Calculated properties

Formula; Symmetry; Case; Functional; Remark; Result
praseodymium indate (PrInO3); Pnma; oxygen monovacancy (VO), position 8d, fractional coordinates 0.2, 0.56, 0.69, growth limit with the lowest E_form for this defect; r2SCAN with HSE06 band edges; further charges may be stable; defect formation energy at mid-gap 0.75 eV
SrCa6Ag2(001) surface; C2/m; outermost layer a half layer of Sr, subsurface Ca; DFT (r2SCAN); -; surface energy σ 0.5 J/m^2
4H-silicon carbide; -; fluorine substitutional on carbon (FC); hybrid DFT (HSE06); -; "(3+/+) CTL above the VBM 1.11 eV; (3+/+) CTL below the CBM 2.03 eV; (+/0) CTL above the VBM 2.86 eV; (+/0) CTL below the CBM 0.28 eV; (0/−) CTL above the VBM 3.02 eV; (0/−) CTL below the CBM 0.12 eV"
BaMg2P2; P-3m1; holmium substitutional on barium (HoBa); r2SCAN+rVV10 with HSE06 band edges; 4f levels left out; "(+/0) CTL above the VBM 1.76 eV; (+/0) CTL below the CBM 0.03 eV"
LiNbO3-type ZnSnO3; R3c; interstitial O; r2SCAN with HSE06 band edges; -; spectral width of the emission at T = 300 K (e⁻ capture, initial q = +1) 0.67 eV
Be2Sn2As3P; C2; arsenic monovacancy (VAs), Wyckoff 2a (0, 0.8, 0), at the chemical potential limit that most favors the defect; r2SCAN with HSE06 band edges; -; "E_form at the VBM (q = +1) 1.11 eV; E_form at the VBM (q = 0) 1.68 eV; E_form at the VBM (q = -1) 2.56 eV"
α-quartz SiO2; P3221; C on Si's site next to Sn on Si's site; hybrid DFT (HSE06); the host may rearrange around C_Si–Sn_Si(-1); "(0/−) CTL above the VBM 5.83 eV; (0/−) CTL below the CBM 1.95 eV"
BaV(PO4)2; C2/m; (100) surface, ending in O over O; r2SCAN+U; -; mean tensile surface stress (τ11 + τ22)/2 1.9 N/m
Sr2TaN3; C2/c; O on N's site, site 8f at 0.17 0.34 0.37; r2SCAN with HSE06 band edges; -; "no. of unpaired electrons for defect charge +1 0.00; no. of unpaired electrons for defect charge 0 1; no. of unpaired electrons for defect charge -1 0.00"
gallium nitride (GaN); -; phosphorus substitutional on nitrogen adjacent to a nitrogen monovacancy (PN–VN); DFT (r2SCAN); -; "metastable (3+/2+) CTL above the VBM -0.12 eV; metastable (2+/+) CTL above the VBM -0.14 eV"
HfZrN2(10-11) surface; P6_3/mmc; outermost layer N, subsurface Hf; DFT (r2SCAN); -; WF 3.0 eV
Y3Cu2(001) surface; Cmmm; outermost layer YCu2, subsurface 2 Y; DFT (r2SCAN); -; WF 3.3 eV